Computed values

When tetragonal (P42/nmc) HfO₂ doped with 6.25 at.% Si (cation basis) (film constrained in plane to the (001) net of the polar phase, biaxially strained by +2%, own lowest-energy orientation, alloy modeled by one Hf₃₀Si₂O₆₄ SQS) is calculated with r2SCAN+rVV10 (remark: the tetragonal cell is distorted, and is tetragonal only on average), the mass density ρ is 9.833 g/cm3 and the effective frequency of the polar lattice vibrations is 293 cm^-1.